DFT results

1. HfS$_{4}$Sn (space group P3m1), uniaxial strain ε = +4.5% along [1-100]: rev-vdW-DF2 theoretical minimum vertical band gap 1.430 eV
2. GaHfPt$_{2}$ (space group P6$_{3}$/mmc), biaxial ε$_{∥}$ = -0.75%, (11-20) plane: r²SCAN ε$_{zz}$ (z normal to the (11-20) plane) 0.714 %
3. theta-Al$_{2}$O$_{3}$, ε = -1.5% along [010], all other strain components zero: r²SCAN mean distance to the closest neighbouring atom 1.779 Å, minimum first-shell coordination distance d$_{min}$ of Al 1.746 Å, longest Al bond length in the first coordination shell 1.979 Å
4. Ga2AlPSb2 (space group P3m1), -1% biaxial strain in the (10-10) plane: PBEsol (remark: without LO-TO splitting) highest optical phonon frequency at Γ 350 cm-1
5. MoNiRu$_{2}$ (space group P4/mmm): r²SCAN (remark: without LO-TO splitting) highest optical phonon frequency at Γ 222 cm-1
6. CdPbSe$_{2}$ (space group R-3m): PET-MAD-S 1.6 (machine-learned potential) shear modulus (VRH average) 23.69 GPa, VRH Young's modulus 62.50 GPa, C11 86.51 GPa, C12 44.22 GPa, C13 42.86 GPa, C33 85.25 GPa
7. Nb$_{5}$Ta (space group Cmmm): HSE06 electronic DOS in a window of about ±0.2 eV centered on the Fermi energy 1.191 states/eV per atom, shear modulus (VRH average) 34.29 GPa, VRH Young's modulus 96.92 GPa, isotropic Poisson ratio (VRH) 0.413, longitudinal sound speed in the polycrystalline material 4.815 km s⁻¹, transverse acoustic velocity v$_{T}$ in polycrystalline form 1.854 km s⁻¹
8. C$_{3}$NbTa$_{5}$ (space group Cm): HISS atomic volume 13.6 Å³/atom